At the HSE06 level, interstitial Pt in zinc-blende GaAs (space group F-43m) (net spin 1 μB at charge +1 and 0 μB at charge 0) (remark: such barriers missed their lab check, and real ones can be far lower) shows a classical activation energy for electron capture at charge +1, from the CC diagram of 2.09 eV. According to DD-r2SCAN, Br incorporated on the O sublattice (BrO) in bixbyite indium oxide (space group Ia3̄, No. 206) (net spin 0 μB at charge +3 and 1 μB at charge +2) (remark: the host also self-traps holes; such barriers missed their lab check, and real ones can be far lower) has a classical hole trapping barrier from configuration-coordinate potential energy curves, defect charge +2 before capture of 0.33 eV.